{"compound": "Rb2KAgO2", "space_group": "Pnnm", "method": "r2SCAN+rVV10", "energy separation between the two highest valence bands [eV]": 0.00}
{"compound": "monoclinic sodium lead tantalum oxide (NaPbTaO5)", "space_group": "C2/c", "method": "r2SCAN meta-GGA", "energy separation between the two highest valence bands [eV]": 0.07}